DFT results

crystal; symmetry; case; method; remark; surface energy [J/m²]; expt.
GaAl₂In₃P₃As₃; Cm, #8; (010) surface, d_slab = 12.3 Å; MS2; doubtful: it includes the strain energy of another functional's geometry; 0.8; -
HgCdSTe; P3m1, #156; (112̄0) surface, d_slab = 8.9 Å; PBEsol+D3(BJ); doubtful: it includes the strain energy of another functional's geometry; 0.3; -
ZnRbBr₃; P6₃/mmc, #194; (101̄0) surface, d_slab = 12.7 Å; PET-MAD-S 1.6 (machine-learned potential); -; 0.1; -
NbTiO₄; I4̄m2, #119; (100) surface, d_slab = 3.9 Å; DFT (PBEsol); -; 0.6; -
Zn₂SSe; Pmc2₁, #26; (010) surface, d_slab = 13.4 Å; DFT (PBEsol); -; 0.4; -
GaLiHf; P6̄m2, #187; (112̄0) surface, d_slab = 11.0 Å; DFT (PBE); -; 1.4; -
Al₅Zn₂; C2/m, #12; (100) surface, d_slab = 9.4 Å; SevenNet-0 (machine-learned potential); -; 0.6; -
WTaN₂; P3m1, #156; (112̄0) surface, d_slab = 7.6 Å; DFT (PBEsol); -; 1.5; -
PdAu2; I4/mmm; (001) surface, 5.9 Å film; DFT (LDA); -; 1.5; -
thenardite (sodium sulfate); Fddd, #70; (010) surface, d_slab = 9.8 Å; MACE-MPA-0 (machine-learned potential); -; 0.5; -
RuGe; Pm3̄m, #221; (110) surface, d_slab = 8.6 Å; DFT (r2SCAN); doubtful: it includes the strain energy of another functional's geometry; 1.4; -
Al₄TaTi; Amm2, #38; (010) surface, d_slab = 5.8 Å; DFT (r2SCAN); doubtful: it includes the strain energy of another functional's geometry; 1.9; -
Sc4InN5; C2/m; (100) surface, 4.6 Å film; DFT (PBEsol); -; 3.4; -
Al₄PAs₂Sb; P3m1, #156; (112̄0) surface, d_slab = 6.1 Å; DFT (r2SCAN); -; 0.7; -
CdO; Fm-3m; (001) surface, 9.4 Å film; r2SCAN+D3(BJ); doubtful: it includes the strain energy of another functional's geometry; 1.0; CdO (Fm-3m): mean surface energy = 0.5 J/m² (rough surface enthalpy from heat of dissolution of powder, heat of solution calorimetry)
MnVP; P4/nmm, #129; (100) surface, d_slab = 8.7 Å; DFT (PBEsol); doubtful: it includes the strain energy of another functional's geometry; 2.5; -
CaHfNP; R3m; (11-20) surface, 5.3 Å film; PET-OMat-S (machine-learned potential); -; 1.0; -
rutile titanium dioxide; P4₂/mnm, #136; (110) surface, d_slab = 9.7 Å; DFT (PBE); doubtful: it includes the strain energy of another functional's geometry; 0.7; TiO2 (rutile, P42/mnm): mean surface energy = 2.2 J/m² (anhydrous surface)
molybdenum mononitride (MoN); P6₃/mmc, #194; (112̄0) surface, d_slab = 7.1 Å; MACE-MPA-0 (machine-learned potential); -; 2.0; -
lithium (Li); Im3̄m, #229; (110) surface, d_slab = 7.3 Å; PBE+D3(BJ); -; 0.7; -
Re₂TaTi; Fm3̄m, #225; (110) surface, d_slab = 8.9 Å; DFT (LDA); doubtful: it includes the strain energy of another functional's geometry; 3.4; -
Pb₃Se₂Te; C2/m, #12; (010) surface, d_slab = 13.4 Å; DFT (PBE); -; 0.3; -
ScAlN2; P4/mmm; (110) surface, 10.7 Å film; DFT (PBEsol); -; 1.1; -
epsilon-FeSi-type nickel monosilicide; -; (001) surface, d_slab = 8.9 Å; DFT (LDA); doubtful: it includes the strain energy of another functional's geometry; 1.4; -